Computed values

the reaction Al(N(CH3)2)F2* → Al(N(CH3)2)F* + F* on Al-terminated Al3Ta(110); optB88-vdW//rev-vdW-DF2 (remark: the same calculation in rev-vdW-DF2 missed its lab check; the top lies below the separated reactants or products); activation barrier from the adsorbed reactant: 0.72 eV; energy of the transition state relative to the gas-phase reactant: -2.05 eV
C in Fd-3m, O on C's site, charge -2, no free-carrier scattering; r2SCAN + T-matrix and Boltzmann transport (remark: this method missed its lab check on dopants that give free carriers); threshold defect concentration (lowering the lattice thermal conductivity at 300 K by 10%): 1.7e+18 cm⁻³; threshold defect concentration (lowering the lattice thermal conductivity at 300 K by 50%): 2.4e+19 cm⁻³